Compound	Space group	System	Functional	Remark	Net magnetic moment [μB per atom]
tetragonal CoPd4Ni2Ag	No. 99	same cell size and shape as CoPd4Ni2Cu	PBEsol	-	0.57
NbRuCoTi	F-43m	-	LDA	not the ground state	0.29
tetragonal Fe2NiZnP	No. 123	-	LDA	not the ground state	0.67
trigonal Ta2CrS6	No. 162	-	HSE06+D3(BJ)	-	0.22